Computed values

Ba$_2$Zr$_6$BCl$_{17}$ (I4/m, #87), +2.4% biaxial strain in the (110) plane / DFT (PBEsol) (remark: doubtful) / reciprocal of the direction-averaged inverse hole effective mass: 2.390 m_0
BaSr$_2$Hf$_3$O$_9$ (P4/mmm, #123) / DFT (LDA) / reciprocal of the direction-averaged inverse hole effective mass: 1.261 m_0
W2SSeTe2 (P3m1), pressure: 0.5 GPa / r2SCAN+rVV10 / reciprocal of the direction-averaged inverse hole effective mass: 0.878 m_0
lead carbonate (PbCO$_3$) (Pnma, #62) / SCAN / reciprocal of the direction-averaged inverse hole effective mass: 1.016 m_0
Al4AsSb3 (Amm2) / DFT (r2SCAN) / reciprocal of the direction-averaged inverse hole effective mass: 0.216 m_0
rhombohedral aluminum carbide, +4.5% biaxial strain in the (0001) plane, other dimensions held / DFT (PBE) / reciprocal of the direction-averaged inverse hole effective mass: 0.629 m_0 / strain energy: 56.39 meV atom⁻¹ / average in-plane stress (tensile positive): 15.51 GPa
GeBi$_2$As$_2$I$_2$ (R$\bar{3}$m, #166) / r2SCAN+rVV10 (remark: doubtful: the gap is so narrow that the bands may be inverted) / reciprocal of the direction-averaged inverse hole effective mass: 0.038 m_0
W$_3$MoS$_7$Te, 2D form, -2.4% biaxial strain in its plane / revTPSS / reciprocal of the direction-averaged inverse hole effective mass: 7.212 m_0
Pb$_2$HfTiO$_6$ (P4/mmm, #123) / DFT (PBEsol) / reciprocal of the direction-averaged inverse hole effective mass: 0.427 m_0
NaLiBi$_2$O$_6$ (R3, #146) / DFT (PBEsol) (remark: doubtful) / reciprocal of the direction-averaged inverse hole effective mass: 4.687 m_0
PbCdTe$_2$ (R3m, #160) / DFT (LDA) / reciprocal of the direction-averaged inverse hole effective mass: 0.418 m_0
InGa3Al2N6 (Cm), -1% uniaxial strain along [010] / RPBE (remark: doubtful) / reciprocal of the direction-averaged inverse hole effective mass: 0.612 m_0
Ga3PO7 (R3m), +3% biaxial strain in the (0001) plane / PBEsol+D3 / reciprocal of the direction-averaged inverse hole effective mass: 2.938 m_0
WMo$_3$Te$_8$ (Imm2, #44) / DFT (r2SCAN) (remark: doubtful) / reciprocal of the direction-averaged inverse hole effective mass: 1.322 m_0
Sc$_2$AlN$_3$ (C2/m, #12), -1.5% uniaxial strain along [100] / DFT (PBE) / reciprocal of the direction-averaged inverse hole effective mass: 0.424 m_0
Mg$_2$SnSiN$_4$ (I$\bar{4}$, #82), -2% biaxial strain in the (001) plane / DFT (PBEsol) / reciprocal of the direction-averaged inverse hole effective mass: 1.196 m_0 / strain energy: 4.885 meV atom⁻¹ / average in-plane stress (tensile positive): -3.236 GPa